Simulation summary

Calculations on Sr2TiSnN4 (space group No. 82) with r2SCAN meta-GGA yield a calculated Eg^dir of 2.91 eV.
With r2SCAN+rVV10, we obtain for CaAl4SnSi4O16 (space group No. 147) a formation energy from the elements of -3.07 eV per atom.
With r2SCAN meta-GGA, we obtain for the (11-21) surface of Bi2MgO6 (space group P-31m) a surface energy γ of 0.61 J/m^2.
With r2SCAN meta-GGA, we obtain for Hf7Ge16OsO48 (space group No. 3) a formation energy from the elements of -2.29 eV per atom.